{"formula": "HgCu₂SiTe₂Se₂", "sg": "Fmm2, orthorhombic", "case": "temperature: 300", "xc": "r²SCAN+rVV10", "lattice thermal conductivity along c at 300 K by the Boltzmann equation in r2SCAN [W/(m K)]": 0.83}
{"formula": "BeCd₃Te₄", "sg": "P4̄3m, cubic", "case": "temperature: 300", "xc": "r²SCAN", "lattice thermal conductivity along c at 300 K by the Boltzmann equation in r2SCAN [W/(m K)]": 4.69}
{"formula": "ordered Mg₀.₅Zn₀.₅S", "sg": "Pna2₁, orthorhombic", "case": "temperature: 300", "xc": "r²SCAN", "lattice thermal conductivity along c at 300 K by the Boltzmann equation in r2SCAN [W/(m K)]": 13.69}
{"formula": "Cd2GeSiP4", "sg": "I-4", "case": "temperature: 300", "xc": "r²SCAN", "lattice thermal conductivity along c at 300 K by the Boltzmann equation in r2SCAN [W/(m K)]": 12.20}
{"formula": "BeZn₃Te₄", "sg": "I4̄2m, tetragonal", "case": "temperature: 300", "xc": "r²SCAN", "lattice thermal conductivity along c at 300 K by the Boltzmann equation in r2SCAN [W/(m K)]": 13.65}
{"formula": "Al₂GeS", "sg": "I4̄2d, tetragonal", "case": "temperature: 300, grain: 20", "xc": "r²SCAN+rVV10", "lattice thermal conductivity along c at 300 K by the Boltzmann equation in r2SCAN [W/(m K)]": 17.98}
{"formula": "InCd₂AgS₄", "sg": "Pmn2₁, orthorhombic", "case": "temperature: 300", "xc": "r²SCAN+rVV10", "lattice thermal conductivity along c at 300 K by the Boltzmann equation in r2SCAN [W/(m K)]": 1.95}